Calculated properties

Within RPBE, an ordered alloy with In on 1 of 16 Ru sites in Ru (P63/mmc) (neutral Ru15In cell of symmetry P-6m2, in tension along [0001], other stresses relaxed) is found to have a true stress at 15% tensile strain of 26.7 GPa and a true stress at 17.5% tensile strain of 25.6 GPa.